First-principles data

Hf$_2$PdPt$_3$ (P4mm, tetragonal); r2SCAN; interband imaginary permittivity ε″ at 3 eV 12; interband imaginary permittivity ε″ at 5 eV 15
CuAsTeSe (R3m, rhombohedral); HSE06; calculated bandgap energy 0.61 eV
Sc6Sn2CN (P4/mmm); r2SCAN; unscreened plasma frequency 3.18 eV; rms Fermi velocity ⟨v_F²⟩^(1/2) 3.61 ×10⁵ m/s; product of resistivity and mean free path 17.6 ×10⁻¹⁶ Ω m²; lowest free-carrier plasma energy 2.97 eV; largest principal plasma frequency 3.29 eV; best-axis ρλ 16.5 ×10⁻¹⁶ Ω m²
Tl2PbHfSe4 (C2/c); r²SCAN+rVV10; compression modulus 44 GPa